Compound & Case & Functional & Remark & lg(r$_{net}$ / s⁻¹) per site, competing pathways excluded, T = 150 °C & lg(r$_{net}$ / s⁻¹) per site, competing pathways excluded, T = 250 °C & lg(r$_{net}$ / s⁻¹) per site, competing pathways excluded, T = 350 °C \\
\hline
a-SiO$_2$ with an OH site density of 4.1 sites/nm² & reaction [C2H3O2]* + Hf(MeCp)2Me(OMe) → Me* + [C2H3O2]Hf(MeCp)2(OMe) (Hf(MeCp)2Me(OMe) = methoxo(methyl)bis(methylcyclopentadienyl)hafnium) at a full inhibitor layer of acetic acid (bound by AcOH + OH* → C2H3O2* + H2O; 3.4 per nm²), 10 Pa gas pressure, 1.45 nm² cell & transition-state theory on r²SCAN+rVV10 & not checked against measurements; an unconfirmed saddle; one patch of a glass that a learned potential made; the separated products may be too high; the slab has a lower form; with estimated vibrations & -15.8 & -13.4 & -11.7 \\